Calculated properties

GGA-PBEsol gives MnRu3 (R-3m) (on the lattice of MnFe3) a density of states N(E) averaged over approximately EF ± 0.2 eV of 1.444 states/eV per atom, a Fermi velocity averaged over the Fermi surface of 3.611 10⁵ m/s, a spin polarization around the Fermi energy of 15.41 % and a largest atomic spin magnetic moment of 1.421 μB.